First-principles data

Within r²SCAN+U, FeCsF₄ (space group P4/nmm) is found to have a 5p orbital population per Cs atom (occupied states) of 6.0, a normalized first moment of the occupied Cs 5p projected density of states about the VBM of -4.96 eV, a 3d orbital population per Fe atom (occupied states) of 5.5, a normalized first moment of the occupied Fe 3d projected density of states about the VBM of -5.16 eV, a 2p orbital population per F atom (occupied states) of 5.7 and a normalized first moment of the occupied F 2p projected density of states about the VBM of -2.16 eV.
ZnCu₂O₄ (space group P1̄) was studied in r²SCAN, where its 3d orbital population per Cu atom (occupied states) equals 9.0, its normalized first moment of the occupied Cu 3d projected density of states about the VBM equals -3.13 eV, its 3d orbital population per Zn atom (occupied states) equals 9.9, its normalized first moment of the occupied Zn 3d projected density of states about the VBM equals -4.88 eV, its 2p orbital population per O atom (occupied states) equals 5.0 and its normalized first moment of the occupied O 2p projected density of states about the VBM equals -3.45 eV.
Within r²SCAN, Ni₃TaMg₂Sb₃ (space group Cc) is found to have a 5p orbital population per Sb atom (occupied states) of 4.1 and a normalized first moment of the occupied Sb 5p projected density of states about the VBM of -3.91 eV.
Within r²SCAN, TaFeNiRu (space group Pmmm) is found to have a 5d orbital population per Ta atom (occupied states) of 4.0, a centre of gravity of the occupied Ta 5d states with respect to the Fermi energy of -3.19 eV, a 3d orbital population per Fe atom (occupied states) of 6.6, a centre of gravity of the occupied Fe 3d states with respect to the Fermi energy of -2.74 eV, a 3d orbital population per Ni atom (occupied states) of 8.8 and a centre of gravity of the occupied Ni 3d states with respect to the Fermi energy of -2.11 eV.
Within r²SCAN, BaCa3Ag2 (space group C2/m) is found to have a 5p orbital population per Ba atom (occupied states) of 6.0, a centre of gravity of the occupied Ba 5p states with respect to the Fermi energy of -14.28 eV, a 4d orbital population per Ag atom (occupied states) of 9.9 and a centre of gravity of the occupied Ag 4d states with respect to the Fermi energy of -5.00 eV.
Pt₃ZrLa₂Si₄ (space group P4̄m2) was studied in r²SCAN, where its 5d orbital population per La atom (occupied states) equals 2.2, its centre of gravity of the occupied La 5d states with respect to the Fermi energy equals -2.79 eV, its 4f orbital population per La atom (occupied states) equals 0.2, its centre of gravity of the occupied La 4f states with respect to the Fermi energy equals -1.81 eV, its 4d orbital population per Zr atom (occupied states) equals 3.1 and its centre of gravity of the occupied Zr 4d states with respect to the Fermi energy equals -2.16 eV.
Within r²SCAN, Mg₂₄Lu₅ (space group I4̄3m) is found to have a 5d orbital population per Lu atom (occupied states) of 2.8, a centre of gravity of the occupied Lu 5d states with respect to the Fermi energy of -1.38 eV, a 4f orbital population per Lu atom (occupied states) of 14 and a centre of gravity of the occupied Lu 4f states with respect to the Fermi energy of -5.50 eV.
Within r²SCAN, Bi₂Pt₃Sb (space group Cmcm) is found to have a 5s orbital population per Sb atom (occupied states) of 1.7, a centre of gravity of the occupied Sb 5s states with respect to the Fermi energy of -9.83 eV, a 5p orbital population per Sb atom (occupied states) of 3.1 and a centre of gravity of the occupied Sb 5p states with respect to the Fermi energy of -4.29 eV.
PtIrGe₂ (space group Pmc2₁) was studied in r²SCAN, where its 4p orbital population per Ge atom (occupied states) equals 2.7 and its centre of gravity of the occupied Ge 4p states with respect to the Fermi energy equals -4.46 eV.
Sn₇Pd₅ (space group C2) was studied in r²SCAN, where its 4d orbital population per Pd atom (occupied states) equals 9.3, its centre of gravity of the occupied Pd 4d states with respect to the Fermi energy equals -3.67 eV, its 5s orbital population per Sn atom (occupied states) equals 1.5, its centre of gravity of the occupied Sn 5s states with respect to the Fermi energy equals -7.40 eV, its 5p orbital population per Sn atom (occupied states) equals 2.5 and its centre of gravity of the occupied Sn 5p states with respect to the Fermi energy equals -3.50 eV.
Mn₈Mo₃Si₈ (space group Pnma) was studied in r²SCAN, where its 4d orbital population per Mo atom (occupied states) equals 5.6, its centre of gravity of the occupied Mo 4d states with respect to the Fermi energy equals -2.92 eV, its 3d orbital population per Mn atom (occupied states) equals 5.9, its centre of gravity of the occupied Mn 3d states with respect to the Fermi energy equals -2.57 eV, its 3p orbital population per Si atom (occupied states) equals 3.0 and its centre of gravity of the occupied Si 3p states with respect to the Fermi energy equals -4.30 eV.
GaVTiC (space group P3̄m1) was studied in r²SCAN, where its 4p orbital population per Ga atom (occupied states) equals 2.3, its centre of gravity of the occupied Ga 4p states with respect to the Fermi energy equals -2.98 eV, its 2p orbital population per C atom (occupied states) equals 3.3 and its centre of gravity of the occupied C 2p states with respect to the Fermi energy equals -4.05 eV.
BaPt2In2 (space group P4/nmm) was studied in r²SCAN, where its 5p orbital population per In atom (occupied states) equals 2.1 and its centre of gravity of the occupied In 5p states with respect to the Fermi energy equals -3.00 eV.
Within r²SCAN, NbNi14Sn (space group P4/mmm) is found to have a 5p orbital population per Sn atom (occupied states) of 3.1 and a centre of gravity of the occupied Sn 5p states with respect to the Fermi energy of -4.83 eV.
Within r²SCAN, Sn₂MoTi₅ (space group I4/mmm) is found to have a 5p orbital population per Sn atom (occupied states) of 3.1 and a centre of gravity of the occupied Sn 5p states with respect to the Fermi energy of -3.24 eV.
C₁₄H₁₄Cl₂N₂O₄ (space group P1̄) was studied in r²SCAN+rVV10, where its 2p orbital population per C atom (occupied states) equals 2.6, its normalized first moment of the occupied C 2p projected density of states about the VBM equals -5.02 eV, its 1s orbital population per H atom (occupied states) equals 0.6, its normalized first moment of the occupied H 1s projected density of states about the VBM equals -5.79 eV, its 2p orbital population per O atom (occupied states) equals 4.5 and its normalized first moment of the occupied O 2p projected density of states about the VBM equals -3.81 eV.
Within r²SCAN, cubic perovskite strontium tin oxide is found to have a 5s orbital population per Sn atom (occupied states) of 0.6, a normalized first moment of the occupied Sn 5s projected density of states about the VBM of -6.87 eV, a 5p orbital population per Sn atom (occupied states) of 0.9, a normalized first moment of the occupied Sn 5p projected density of states about the VBM of -3.96 eV, a 2p orbital population per O atom (occupied states) of 5.2 and a normalized first moment of the occupied O 2p projected density of states about the VBM of -1.90 eV.
Within r²SCAN, RhDyGe (space group Pnma) is found to have a 4p orbital population per Ge atom (occupied states) of 2.9 and a centre of gravity of the occupied Ge 4p states with respect to the Fermi energy of -3.17 eV.
Within r²SCAN+U, xieite (ferrous chromite) is found to have a 3d orbital population per Fe atom (occupied states) of 6.2, a normalized first moment of the occupied Fe 3d projected density of states about the VBM of -4.10 eV, a 3d orbital population per Cr atom (occupied states) of 4.1, a normalized first moment of the occupied Cr 3d projected density of states about the VBM of -3.44 eV, a 2p orbital population per O atom (occupied states) of 5.1 and a normalized first moment of the occupied O 2p projected density of states about the VBM of -4.80 eV.
AuGd₄LiO₈ (space group Cmmm) was studied in r²SCAN, where its 5d orbital population per Gd atom (occupied states) equals 1.2, its normalized first moment of the occupied Gd 5d projected density of states about the VBM equals -2.51 eV, its 4f orbital population per Gd atom (occupied states) equals 7.1, its normalized first moment of the occupied Gd 4f projected density of states about the VBM equals -2.40 eV, its 5d orbital population per Au atom (occupied states) equals 8.7 and its normalized first moment of the occupied Au 5d projected density of states about the VBM equals -4.53 eV.
Within r²SCAN, Nb₅Ti₅Ge₆ (space group Amm2) is found to have a 3d orbital population per Ti atom (occupied states) of 3.0, a centre of gravity of the occupied Ti 3d states with respect to the Fermi energy of -1.72 eV, a 4d orbital population per Nb atom (occupied states) of 4.3, a centre of gravity of the occupied Nb 4d states with respect to the Fermi energy of -2.17 eV, a 4s orbital population per Ge atom (occupied states) of 1.3 and a centre of gravity of the occupied Ge 4s states with respect to the Fermi energy of -9.36 eV.
Ga₆FeTb₄Ge₆ (space group Im3̄m) was studied in r²SCAN, where its 4p orbital population per Ga atom (occupied states) equals 1.9, its centre of gravity of the occupied Ga 4p states with respect to the Fermi energy equals -4.15 eV, its 4s orbital population per Ge atom (occupied states) equals 1.4, its centre of gravity of the occupied Ge 4s states with respect to the Fermi energy equals -8.69 eV, its 4p orbital population per Ge atom (occupied states) equals 2.7 and its centre of gravity of the occupied Ge 4p states with respect to the Fermi energy equals -3.45 eV.
Cu3Au-type Au₃Pd was studied in r²SCAN, where its 4d orbital population per Pd atom (occupied states) equals 9.5, its centre of gravity of the occupied Pd 4d states with respect to the Fermi energy equals -2.01 eV, its 5d orbital population per Au atom (occupied states) equals 9.7 and its centre of gravity of the occupied Au 5d states with respect to the Fermi energy equals -4.09 eV.
Within r²SCAN, Ga₄RhFeSc₂ (space group Amm2) is found to have a 4s orbital population per Ga atom (occupied states) of 1.1, a centre of gravity of the occupied Ga 4s states with respect to the Fermi energy of -6.90 eV, a 4p orbital population per Ga atom (occupied states) of 2.4 and a centre of gravity of the occupied Ga 4p states with respect to the Fermi energy of -3.15 eV.